First-principles data

L21 MnRh2Ge by r²SCAN+D4 → spin moment of Rh 0.55 μB, spin moment of Mn 3.86 μB
HfRh (Pm-3m) by B3LYP → spin moment of Rh 0.29 μB